DFT results

trigonal CdMgSe2 (space group P3m1, No. 156) / SCAN (remark: doubtful: it includes the strain energy of another functional's geometry) / E_form -1.07 eV atom⁻¹